La2NiPdZn (Imm2) was studied in OFR2, where its density of states within about 0.2 eV of the Fermi level equals 0.798 states/eV per atom.
MoAu4 (I4/m) was studied in vdW-DF2, where its density of states within about 0.2 eV of the Fermi level equals 1.269 states/eV per atom.
CaScMg4Cu4 (P-1) was studied in DFT (r2SCAN), where its density of states within about 0.2 eV of the Fermi level equals 0.531 states/eV per atom.
Within DFT (LDA), Lu2SbBi (R-3m) is found to have a density of states within about 0.2 eV of the Fermi level of 0.157 states/eV per atom and a mean Fermi velocity of 7.185 10⁵ m/s.
Within DFT (r2SCAN), Ir7Pd2 (P-31m) is found to have a density of states within about 0.2 eV of the Fermi level of 1.121 states/eV per atom.
Au5Zn3 (P4/mmm) (at 5 GPa) was studied in r2SCAN+D3(BJ)+SOC, where its density of states within about 0.2 eV of the Fermi level equals 0.220 states/eV per atom.
MgRhCo2C (P4/mmm) was studied in hybrid DFT (HSE06), where its density of states within about 0.2 eV of the Fermi level equals 0.234 states/eV per atom, its spin polarisation near the Fermi level equals -7.24 % and its largest spin moment on one atom equals 1.663 μB.
Within DFT-PBEsol, Ta3Cr4 (I4/mmm) (on the lattice of Ta3Nb4) is found to have a density of states within about 0.2 eV of the Fermi level of 1.154 states/eV per atom, a spin polarisation near the Fermi level of -17.84 % and a largest spin moment on one atom of 0.482 μB.